formula  space group  system  method  remark  ⁶³Cu anisotropic hyperfine constant b (A∥ = a + 2b) [MHz]
HfSiO4  I41/amd  Cu on Hf's site, charge -1, spin 1, about C2v symmetry, nucleus: Cu with 6 O at 1.99 to 2.18 Å, part of the defect and with the most spin  PBEsol on HSE06 geometries  transition-metal guests' couplings missed their lab check; the orbital term is left out, and may be large  12.2